crystal, case, functional, remark, CN_eff (cation layer 7 from the polarization's positive face), CN_eff (cation layer 8 from the polarization's positive face), CN_eff (cation layer 9 from the polarization's positive face), CN_eff (cation layer 10 from the polarization's positive face)
free-standing (111) slab of polar orthorhombic (Pca21) HfO2 with 10 cation layers, "polar axis c, with 4 H2O taken up on each face and 1 × (H⁺ taken off on the positive face and H⁺ added on the negative face) per 45 Å² cell", r2SCAN+rVV10, not checked against measurements, 6.8, 6.8, 6.8, 6.7